Computed values

r2SCAN predicts that polar o-phase (Pca21) ZrO$_{2}$ containing uncompensated O vacancies at a site concentration of 1.56% ((111) film at -2% biaxial strain, Zr32O63 cell, uniform polarization reversal with oxygen crossing the cation planes, through Pbcm) (remark: not checked against measurements) has an energy barrier for polarization reversal of 117.7 meV per formula unit, a total energy change on polarization reversal with the dopant configuration frozen of 0.4 meV per formula unit and a spontaneous polarization P$_{s}$ (half the switched charge along c) of 64.6 μC cm⁻².

r2SCAN-D4//ωB97X-D3(BJ) gives the gas-phase dissociative electron attachment e⁻ + V(OH)(OEt)3 → V(OH)(OEt)2⁻ + OEt (remark: not checked against measurements; a structure keeps a stray imaginary mode) a thermodynamic threshold energy at 0 K of 3.04 eV.

r2SCAN predicts that a Ga atom (with a share of the trapped electrons; neighbours O at 1.83, 1.92 and 1.96 Å; nearest metal Ga at 2.51 Å; 1.61 Å from the defect) at an O vacancy (charge 0; the missing O was bonded to 3 Ga; nearest metals Ga at 1.6 Å, Ga at 1.6 Å, Ga at 2.7 Å, Ga at 3.1 Å and Ga at 3.6 Å) in Ga$_{2}$O$_{3}$ in the amorphous state (remark: not checked against measurements; a learned potential made the glass; with the core hole its sign may differ) has an initial-state Ga 1s core-level binding energy shift relative to the Ga average in the defect-free film of -0.43 eV and an initial-state contribution to the Ga 1s binding energy shift, referenced to the same atom with no defect present of -0.30 eV.

harmonic transition-state theory on optB88-vdW//rev-vdW-DF2 gives the dissociation of adsorbed CCHCHCHCO into adsorbed CCHCHCHC and O on Rh(100) (remark: the same calculation in rev-vdW-DF2 missed its lab check on barriers) a log10 k$_{fwd}$ (s⁻¹) at 200 °C of 4.3, a log10 k$_{fwd}$ (s⁻¹) at 300 °C of 5.8, a log10 k$_{fwd}$ (s⁻¹) at 400 °C of 6.9 and a log10 of the reverse rate constant in s⁻¹ at 300 °C, per site at unit coverages of 3.9.

PBEsol on r2SCAN geometries gives Be diffusing by the vacancy mechanism in osmium (Os) (P6$_{3}$/mmc, No. 194) (on Os's site, paired with a vacancy of Os) (remark: the same calculation in r2SCAN missed its lab check on differences between solutes) an activation energy of diffusion with equilibrium vacancies of 5.68 eV and a Q at fixed vacancy concentration of 2.20 eV.

r2SCAN+rVV10 gives the reaction SiH3Cl(g) → SiH3* + Cl* (dissociative adsorption; SiH3 goes to the Ge atom and Cl to the Sn atom) at the two atoms of one dimer (bare Ge and bare Sn) on otherwise H-terminated Ge(001)-(2×1) (2.56 nm² cell) (remark: not checked against measurements) a binding energy before reaction (negative if bound) of -0.49 eV and a reaction energy with the separated reactants as the zero of energy, to the product of -1.48 eV.

TASK on r2SCAN geometries gives InAlP$_{2}$ (P-4m2) with 1.56% of the P sites occupied by O (3.4×10²⁰ cm⁻³) (ordered alloy, periodic array of neutral dopants, at the undoped r2SCAN lattice, no spin-orbit coupling) (remark: not checked against measurements) a theoretical band-centre energy of the second-lowest majority-spin gap-state band, referenced to the VBM of 2.12 eV, a theoretical onset of the second-lowest majority-spin impurity band in the band gap above the VBM of 2.04 eV, a theoretical E$_{top}$ − E$_{VBM}$ of the second-lowest majority-spin impurity band in the gap of 2.26 eV, a filling of the second-lowest spin-majority impurity band within the gap of 0.0 %, an O-projected weight of the second-lowest majority-spin impurity band within the bandgap of 4 % and a site-projected weight on the neighbors of O (second in-gap impurity band from the bottom, majority spin) of 45 %.

r2SCAN+rVV10 gives the etch step *InF2 + *O + HF(g) + H2O(g) → *InF2-F + *O-H + H2O(g) (HF splitting its H-F bond over InF2 and O, with H2O as the proton's relay) on surface-fluorinated bixbyite-type In$_{2}$O$_{3}$(111) with 3.4 F atoms/nm² in bridging positions (1.78 nm² cell) a highest occupied level of the slab relative to the vacuum level before reaction of -7.26 eV, a lowest unoccupied level of the slab relative to the vacuum level before reaction of -5.52 eV, a highest occupied energy level of the slab relative to vacuum after the reaction step and removal of any gaseous product of -7.45 eV and a lowest unoccupied energy level of the slab relative to vacuum after the reaction step and removal of any gaseous product of -5.70 eV.

HSE06 predicts that interstitial H in amorphous In-Ga-Sn-Zn oxide (In:Ga:Sn:Zn = 2:1:1:2) (145-atom sample no. 5, Fermi level at the conduction band minimum, against ½H2) (remark: a learned potential made the glass; not checked against measurements) has a formation energy at the most stable site in charge state +1 of -1.37 eV, a most-stable-site formation energy (charge -1, only hydridic H counted at -1) of 0.89 eV and an energy of formation at the most favourable site as a hydroxyl group with two neighbouring trapped electrons (charge -1) of -0.21 eV.

PBEsol predicts that hafnium at the coincidence-lattice interface of rhodium (111) with the titanium-terminated (111) face of TiN (one solute atom per 1.00 nm², matched at 16:13 surface cells, rotated by 13.9°, TiN strained by -0.4% and -0.4%) (remark: the same calculation in r2SCAN missed its lab check; an idealized interface, with no sites tried inside the TiN; the conductor would break within itself first) has a free-surface minus interface segregation energy per solute atom (Rice-Wang, negative = embrittling), with the solute on the TiN fracture surface of 3.75 eV.

LC-ωPBE-D3(BJ)/SMD//B3LYP-D4 with no outer waters predicts that the aqueous conversion of [Ge(C2H2O3)(OH)3]⁻ (trigonal bipyramidal, singlet, ligand bound by 1 alcohol O and 1 carboxyl O) to [Ge(C2H3O3)(OH)4]⁻ (trigonal bipyramidal, singlet, ligand bound by 1 carboxyl O, protonated at alcohol O) (balanced by liquid water; ligand, in any protonation state: glycolate) (remark: not checked against measurements) has a standard Gibbs free energy change at 25 °C of 32.9 kJ mol⁻¹.

r2SCAN-D4//ωB97X-D3(BJ) predicts that the reactant complex of the gas-phase abstraction Ru(cymene)(chd) + OH → Ru(cyclo[C(CH(CH2)(CH3))CHCHC(CH3)CHCH])(chd) + H2O (doublet; chd: 1,3-cyclohexadiene, cymene: p-cymene) (remark: not checked against measurements) has a H(298 K) − ΣH(free reactants, 298 K) of -139.6 kJ mol⁻¹.

PBEsol on r2SCAN geometries gives substitutional silicon on an zirconium site in a-ZrB$_{2}$ (mean over sites) (remark: not checked against measurements; a learned potential made the glass; some hops end in hardly any well; sites were chosen for an easy hop of the host's atom) a barrier to jump into a neighbouring Zr vacancy of 0.56 eV.

r2SCAN+rVV10 gives an O atom (bonded to H and C, and to Y of the surface) of intact adsorbed HCOOH on clean Y$_{2}$O$_{3}$(111) (bixbyite, space group Ia-3) (coverage 0.52 per nm²) (remark: at best metastable, as a reacted form is lower) an interatomic distance between bonded O and H atoms of 0.96 Å, an interatomic distance between bonded O and C atoms of 1.53 Å, an O(adsorbate)-Y(surface) bond distance of 2.42 Å and a vertical distance above the highest heavy atom of the adsorbate-free surface of 1.3 Å.

HSE06 on r2SCAN geometries predicts that an In atom (bonded to 6 O at 2.12 to 2.25 Å) in amorphous In-Zn oxide (In:Zn = 5:1) (defect-free, quenched sample 4) (remark: such values missed their lab check, which had only other elements; a learned potential made the glass) has a ¹¹⁵In quadrupole coupling C_Q (eQV_zz/h) of 158 MHz.

r2SCAN+rVV10 gives (001)-oriented polar orthorhombic Hf$_{0.5}$Zr$_{0.5}$O$_{2}$ (space group Pca2_1) between short-circuited nitrogen-terminated TiN(111) electrodes (8 cation planes thick, ordered alloy, rock-salt TiN strained to fit the film, abrupt single-domain model, polarization counted from cubic fluorite, with 1/2 O added for each outermost cation at its top interface, polarized toward the top interface, at the interface that the polarization points away from) (remark: not checked against measurements; an electrode reconstructed) an areal density of O(film)–Ti(electrode) contacts of 8.8 per nm², a min. contact length (film O to electrode Ti) of 1.96 Å, an average O(film)–Ti(electrode) contact distance of 2.10 Å, an areal density of Hf(film)–Ti(electrode) contacts of 5.0 per nm², a min. contact length (film Hf to electrode Ti) of 3.12 Å and an average Hf(film)–Ti(electrode) contact distance of 3.51 Å.

RPBE//r2SCAN+rVV10 gives the etch reaction PdCl2(s) + 2 CH3OH(g) → Pd(OCH3)2(g) + 2 HCl(g) of solid PdCl$_{2}$ (Pnnm) (remark: only r2SCAN+rVV10 has a lab check's verdict) a total reaction energy per atom removed of 2.65 eV.

DD-PBE0 on HSE06 geometries predicts that a complex of Ti incorporated on the Hf sublattice and F incorporated on the O sublattice (Ti$_\text{Hf}$–F$_\text{O}$) in zircon-type hafnium silicate (charge 0, spin 1/2, about Cs symmetry, nucleus: Ti with 7 O at 2.01 to 2.33 Å, part of the defect and with the most spin) has a N↑ − N↓ in the atom's Voronoi cell of 0.924 electrons.

r2SCAN+rVV10 gives the etch step NF3(g) → F (on 1 Ga) + NF2 (on 1 Sb) (NF3 breaking its N-F bond) on GaSb(110) (clean surface) (1.58 nm² cell) a change in the slab's outward dipole per simulation cell on going from the unreacted surface to the saddle point of 0.09 e Å and a shift in the cell's outward dipole moment in the adsorbed-product state, referenced to the surface before the step of -0.36 e Å.

RPBE//rev-vdW-DF2 gives AlH(CH$_{3}$)$_{2}$* → Al(CH$_{3}$)$_{2}$* + H* on I-precovered, Al-terminated Al$_{3}$Ti(110) (6.4 I/nm²) (1.4 nm² cell) (remark: the surface itself rearranges; the layer rearranges into a lower form than its reference; an adsorbed state may be short-lived; the layer has a lower arrangement that the search missed; the barrier may be far too high, as the path may not begin at the reactant's lowest pose; counts from the reactant's rearranged layer; the top may be too high, as its layer is in a higher form than the reactant's) an E$_{TS}$ − E$_{IS}$, with the adsorbed reactant as initial state of 0.51 eV.

r2SCAN+rVV10 gives an unsupported ($\bar{1}$11) nanosheet comprising 6 cationic layers of m-Hf$_{0.5}$Zr$_{0.5}$O$_{2}$ (P21/c) (Hf and Zr in alternate planes, with 2 H2O taken up on each face, doped with 2 La for Hf and 1 O vacancy per 44 Å² cell, dopants in the middle layers) (remark: not checked against measurements; sensitive to the arrangement of H; its sign can depend on which middle layer the dopants took) a doping-induced change in the vacuum-level step (face with the higher undoped vacuum level minus face with the lower) of -0.32 eV.

B3LYP-D4/C-PCM predicts that the aqueous cleavage of the Si-O bond of SiF-O at a corner of the cube Si8O12, whose other corners bear H (a cluster model of SiO2) by F⁻ (3 further explicit waters, etchant at 1 mol/L, associative path) (remark: this method missed its lab check) has a free energy rise between the two structures that determine the ωB97M-V barrier (25 °C) of 71.7 kJ mol⁻¹.

r2SCAN molecular dynamics predicts that one impact of a neutral 25 eV He atom on adsorbate-free W(100) (incident along the normal, on a line that passes 0.93 Å from W at the top and 1.44 Å from W 1.5 Å below the top, slab at 0 K, depths below the host's highest atom, negative above it) (remark: one trajectory, not a mean) has a potential energy gain after 415.6 fs of 14.21 eV.

LAK on r2SCAN geometries predicts that an O atom (bonded to 2 In and 1 Ga; 3.81 Å from the defect) at an O vacancy holding two H (charge 0; as two H on metals; the missing O was bonded to 1 In, 1 Ga and 1 Zn; nearest metals Ga at 1.8 Å, Zn at 1.9 Å, In at 2.2 Å, Ga at 3.2 Å and Ga at 3.5 Å) in amorphous In-Ga-Zn oxide (In:Ga:Zn = 3:2:1) (remark: such values missed their lab check; a learned potential made the glass) has a ¹⁷O quadrupolar coupling constant C_Q of 4.47 MHz.

HSE06 ΔSCF on r2SCAN geometries predicts that a complex of Si incorporated on the Hf sublattice and Ba incorporated on the Hf sublattice (Si$_\text{Hf}$–Ba$_\text{Hf}$) in m-hafnium oxide (charge -2, atom: Ba with 9 O at 2.38 to 3.36 Å, part of the defect) (remark: such values missed their lab check, which had only other elements) has a ΔE$_{B}$(Ba 3d) relative to Ba_Hf (q = -2) of 0.55 eV.

ωB97M-V/SMD//B3LYP-D4 predicts that the second transition state in the aqueous cleavage of the Sc-N bond of ScF2(H2O)-NHSc(OH)2(H2O) (a cluster model of ScN) by HCl (3 further explicit waters, etchant at 1 mol/L, its parts already together, a path on which the metal first binds the new group; at this point: Sc-N breaks and H transfer) has a WBI(Sc–N_leaving) of 0.12, a q$_{IAO}$(central Sc) of 1.35 e and an intrinsic atomic orbital (IAO) charge of the departing nitrogen of -1.01 e.

RPBE//rev-vdW-DF2 gives splitting of chemisorbed CHC into adsorbed C2 and a hydrogen adatom on Al-terminated Ni$_{2}$Al$_{3}$(10$\bar{1}$1) an E$_{TS}$ − E$_{IS}$, with the adsorbed reactant as initial state of 1.13 eV.

binary-encounter-Bethe (BEB) theory on G0W0 levels//ωB97X-D3(BJ) predicts that gaseous SiHMe(OEt)2 (name: diethoxy(methyl)silane (DEMS)) (remark: not checked against measurements) has a total cross section for ionization by electron impact at 100 eV of 21.1 Å², a total cross section for ionization by electron impact at 200 eV of 16.9 Å², a total cross section for ionization by electron impact at 500 eV of 9.98 Å² and a total cross section for ionization by electron impact at 1000 eV of 6.06 Å².

RPBE//r2SCAN+rVV10 gives the reaction Sn* + 4 F* + CH3CN(g) → Sn vacancy + SnF4(CH3CN)(g) at a top Sn atom (originally bonded to 5 O and 1 F) on fluorinated rutile SnO$_{2}$ (110) facet with 9.3 × 10¹⁴ F atoms/cm² (1.29 nm² cell) (remark: not checked against measurements; sensitive to the slab's thickness) a total reaction energy per atom removed of 2.20 eV.

r2SCAN+rVV10 predicts that a shorted capacitor of polar (Pca21) Hf0.5Zr0.5O2 (111) between Ru(0001) electrodes (6 cation planes thick, ordered alloy, hcp Ru strained to fit the film, abrupt single-domain model, polarization counted from cubic fluorite, with Ge in place of all the outermost cations at its top interface, polarized away from the top interface, at the interface that the polarization points toward) (remark: not checked against measurements) has a distance along the interface normal from the film's last cations to the 1st electrode layer of 2.84 Å, a corrugation of the electrode plane nearest the film of 0.17 Å, an areal Bader charge density of the nearer half of the electrode of -0.52 e/nm², a mean O Bader charge (outermost O sites of the film) of -1.27 e and a greatest out-of-plane protrusion of the film's O atoms past its interfacial cation layer of 0.82 Å.

rev-vdW-DF2 gives the reaction Co(Me-amd)2(g) + 2 SiH4(g) → CoSi2(s) + C2H4(g) + C2H2(g) + 4 HCN(g) + 8 H2(g) (Me-amd: N,N'-dimethylacetamidinate) (remark: this method missed its lab check, putting depositions too far uphill) an E$_{elec}$(products) − E$_{elec}$(reactants) of 7.26 eV, a free energy of reaction, ΔG$_{r}$, at 200 °C and a partial pressure of 1 bar for each gas of -1.05 eV, a free energy of reaction, ΔG$_{r}$, at 300 °C and a partial pressure of 1 bar for each gas of -2.48 eV and a free energy of reaction, ΔG$_{r}$, at 400 °C and a partial pressure of 1 bar for each gas of -3.93 eV.

LAK on r2SCAN geometries predicts that an H atom (neighbours Zn at 1.87 Å (which has 3 O), In at 2.00 Å (5 O); nearest O at 2.38 and 2.55 Å) at an O vacancy with one H 2.1 Å away (charge -1; as H on metal; the missing O was bonded to 2 In and 2 Zn; the metals nearest to the vacant site are In at 1.4 Å, Zn at 2.2 Å, Zn at 2.6 Å, Zn at 2.7 Å and In at 2.7 Å) in amorphous mixed oxide of indium, gallium and zinc in the atomic proportions 5:1:6 (remark: such values missed their lab check, which had only other elements; a learned potential made the glass; the structure isn't a minimum in HSE06; it may ionize in a larger cell; metals trap two of the electrons, and in HSE06 such forms are almost never as stable as charge +1) has a ²H quadrupole coupling C_Q (eQV_zz/h) of 0.040 MHz and an electric-field-gradient (EFG) asymmetry η of 0.11.